First-principles data

Formula, Symmetry, System, Theory, Calculated smallest valence-to-conduction band gap at the same k-point [eV]
rhombohedral ordered Sc₀.₂₅In₀.₂₅Al₀.₅N, R3̄m, -, LDA, 2.269
rhombohedral ordered Cd₀.₂Hg₀.₆Zn₀.₂S, R3m, at 2 gigapascals, HSE06, 0.972
trigonal Ba1 Sb2 Sr2, P3̄m1, -, B1WC, 1.626
trigonal In1 N3 Sc1 Y1, P3m1, under biaxial strain of -3% in the (0001) plane, PBEsol, 1.672